Computed values

MACE-MPA-0 (machine-learned potential) run on Cd3SeTe2 [P-6m2] finished: enthalpy of formation = -0.31 eV/atom
vdW-DF-cx run on NbSi4TaTi2 [#47] (remark: doubtful: it includes the strain energy of another functional's geometry) finished: enthalpy of formation = -0.48 eV/atom
PBEsol run on In4PSb3 [#115] finished: enthalpy of formation = -0.08 eV/atom
revPBE run on CaHf2O6Sr [#44] (remark: doubtful: it includes the strain energy of another functional's geometry) finished: enthalpy of formation = -3.14 eV/atom
SevenNet-0 (machine-learned potential) run on ScYAl2O6 [R3] finished: enthalpy of formation = -3.28 eV/atom
optB88-vdW run on Ba2O6RuTa [#123] finished: enthalpy of formation = -2.88 eV/atom
PBEsol run on Hg7S5Se2 [#160] finished: enthalpy of formation = -0.18 eV/atom
MACE-MPA-0 (machine-learned potential) run on GaIn2SnTi12 [#187] finished: enthalpy of formation = -0.22 eV/atom